Simulation summary

Calculations on a brookite cell of 8 TiO<sub>2</sub> units with germanium on 7 of its titanium sites (SG P1, 1 SQS cell, unstressed) with r2SCAN+rVV10 (remark: not checked against measurements; the brookite cell's phonons weren't tested) yield an average Ge bond length of 1.889 angstrom, an effective coordination number (ECN) of germanium of 6, an average Ti bond length of 1.938 angstrom and an effective coordination number (ECN) of titanium of 5.9.
Calculations on α-PbO2-type GeO2 (stress-free, space group Pbcn) with r2SCAN+rVV10 (remark: not checked against measurements; the α-PbO2-type cell's phonons weren't tested) yield an average Ge bond length of 1.890 angstrom and an effective coordination number (ECN) of germanium of 6.